Computed values

- orthorhombic AlGaN₂(100) [wurtzite (11-20)] with a monoclinic LaTaO₄(001) overlayer: r²SCAN+rVV10 with HSE06 band edges valence offset (film less substrate) -1.08 eV, conduction offset (film less substrate) -0.470 eV
- calcium-ferrite-type CaGa₂O₄: HSE06 calculated least direct gap 5.18 eV, calculated band gap with spin-orbit coupling 5.08 eV